Calculated properties

* bare p(2x2) Si(100) slab with buckled Si–Si dimers, band of the antisymmetric Si-C stretch of CH3 bonded to Si (mixed with the rock of CH3 bonded to Si; the lower in wavenumber of 2 such; one mode per cell) at the reacting site after the step SiMe3Cl → SiMe3* + Cl*, lateral cell size 1.2 nm²: DFT-PBEsol (remark: the product may have lower forms) harmonic vibrational frequency 673 cm^-1
* (101) surface of α-cristobalite SiO2 with 4.9 Q³ silanols/nm², band of the Si-O stretch of OH bonded to Si (mixed with the motion of the slab's own bonds; bend of OH bonded to Hf and Si; 5 modes per cell) at the reacting site after the step O-H* + Hf(OMe)4 → O-Hf(OMe)3* + MeOH, lateral cell size 1.6 nm²: rev-vdW-DF2 (remark: such values missed their lab check in r2SCAN+rVV10; the product may have lower forms) intensity-weighted mean harmonic frequency 947 cm^-1
* 4H-silicon carbide, scandium-on-silicon substitution paired with a magnesium-on-silicon substitution (ScSi–MgSi), 4H polytype, charge -1, Cs symmetry, local vibrational mode: the 3rd highest of 3, mostly of atoms other than the defect's Mg, in a phonon gap: DFT-r2SCAN (remark: its lab check passed, but had no case like this; the ground state's spin is unsure) harmonic frequency 664 cm^-1, harmonic frequency with ²⁶Mg replacing ²⁴Mg at the defect's Mg site 663 cm^-1, harmonic LVM frequency ω with ¹³C instead of ¹²C at one C neighbor 2.10 Å from the defect Mg atom 649 cm^-1
* CaF2 [Fm-3m], vacancy of Ca next to interstitial H, charge -1, C2v symmetry, local vibrational mode: the highest of 4, a bend or wag of H across its bonds to F and F: RPBE at r2SCAN's lattice harmonic mode frequency ω (72-site supercell, Brillouin zone sampled at one point) 1388 cm^-1